Computed values

ZB InP, Sn replacing P, q = -1; r2SCAN + T-matrix (remark: not checked against measurements; the defect's scattering is probably a little low; a weak resonance can come from the cell's size); resonance frequency for phonon scattering 1.5 THz
zinc-blende GeSi (F-43m), Mn on Ge's site, ordered model, neutral, 3 unpaired electrons; r2SCAN + T-matrix (remark: not checked against measurements; leaves out scattering by the defect's spin or reorientation; rough, as its electronic state depends on the k-points; the real, disordered material conducts heat much less well); resonance frequency for phonon scattering 1.6 THz